Simulation summary

Crystal	Space group	System	Theory	Result
orthorhombic nickel monogermanide	-	(001) surface plane, 11.5-Å-thick slab	PBEsol	density of states within about 0.2 eV of the Fermi level 0.458 states/eV per atom
1T-titanium(IV) selenide	-	-	r²SCAN+D3(BJ)	density of states within about 0.2 eV of the Fermi level 0.229 states/eV per atom; mean Fermi velocity 3.237 10⁵ m/s
orthorhombic WMo	Cmmm, No. 65	(010) surface plane, 9.0-Å-thick slab	r²SCAN	density of states within about 0.2 eV of the Fermi level 0.752 states/eV per atom
TiVS2	-	(010) film, about 12 Å thick (on the ordered crystal's own axes), with Hf for the outermost Ti	PBEsol	density of states within about 0.2 eV of the Fermi level 0.674 states/eV per atom